First-principles data

tetragonal Cs2RuCl5Br in #107, uniaxial strain ε = +1.5% along [100] / DFT-r2SCAN / DOS within ~0.2 eV of E_F 0.553 states/eV per atom / spin polarization P close to the Fermi level -100 % / maximum site-projected spin moment 1.508 μ_B / strain energy per atom 0.249 meV/atom / longitudinal stress in uniaxial tension (+) or compression (−) 0.264 GPa
tetragonal Nb2VAu2 in #139 / DFT-PBEsol (remark: without LO-TO splitting) / highest phonon wavenumber at q = 0 (without LO–TO splitting) 274 cm⁻¹
rhombohedral Mn2Pd4InBi in #166 / DFT-PBEsol / net magnetic moment μ 1.08 μB per atom
tetragonal Ag2InAsSe4 in #82 / MS2 (remark: doubtful: it includes the strain energy of another functional's geometry) / formation energy -0.10 eV per atom